DFT results

At the r2SCAN level, an Y_In center in hexagonal Ni₃In (space group P6₃/mmc, #194) (1 in every 6 substituted) (remark: doubtful: the average over energy may be far from the value at the Fermi level itself, and can even change the other way) shows a spin polarisation near the Fermi level of -38.29 %.
According to WC, a trigonal MgZn₂N₂(112̄0) slab (space group P3̄m1, #164) (9.9 Å thin film) has a surface energy of 2.10 J/m².
According to HISS, a Ga_In center in orthorhombic ScPtIn₂ (space group Cmcm, #63) (1 in every 16 substituted) has a density of states within about 0.4 eV of the Fermi level of 0.305 states/eV per atom.
At the PBEsol level, a Cᵢ× center in cubic BaFeAl₃ (space group Pm3̄m, #221) (35-site supercell) shows a density of states within about 0.4 eV of the Fermi level of 0.356 states/eV per atom.
According to BEEF-vdW, a Zn_Pt center in L10 NiPt (space group P4/mmm, #123) (1 in every 16 substituted) (remark: doubtful: it includes the strain energy of another functional's geometry) has a substitution energy of -0.44 eV.
At the PET-OMAD-S (machine-learned potential) level, cubic CaMgGa₂ (space group Fm3̄m, #225) shows a lowest optical phonon at the zone centre (negative if imaginary) of 99.91 cm⁻¹.
According to PET-OMat-S (machine-learned potential), the (100) surface of Ti4CoCu3 (space group I4mm) (6.4 Å film) has a surface energy of 1.77 J/m².
At the r2SCAN+rVV10 level, a Rb_Ba center in monoclinic Ba₂ZnSi₂O₇ (space group C2/c, #15) (doped with 25% rubidium) shows a net spin moment of the cell of 1 μB and a largest spin moment on one atom of 0.157 μB.
At the r2SCAN+rVV10 level, tetragonal Ni₇GaAs₂ (space group I4/mmm, #139) shows a volume of 12.2 Å³ per atom.
At the HSE06 level, a tetragonal Tl₂PtCl₅Br(100) slab (space group I4mm, #107) (13.8 Å thin film) shows a mean distance to the nearest neighbour of 2.566 Å, a distance between the film's outermost nuclei of 13.78 Å and a shortest distance between two atoms of 2.309 Å.
At the PBEsol level, a Cu_Ni center (next to 3 Ga, 1 La, 3 Ni and 3 Y) in hexagonal LaYNi₄Ga₂ (space group P6̄m2, #187) (1 in every 16 substituted) shows a density of states within about 0.4 eV of the Fermi level of 0.622 states/eV per atom.
According to SOGGA, a rhombohedral Y₂SnC(112̄0) slab (space group R3̄m, #166) (3.6 Å thin film) (remark: doubtful: it includes the strain energy of another functional's geometry) has a surface energy of 1.18 J/m².